Calculated properties

Calculations on BeCu2GeS4 (I-4) with LDA yield an energy of formation of -0.65 eV per atom.
Calculations on Li$_{2}$Ge$_{4}$O$_{9}$ (Pca2$_{1}$, no. 29) with vdW-DF-cx (remark: doubtful: it includes the strain energy of another functional's geometry) yield an energy of formation of -1.81 eV per atom.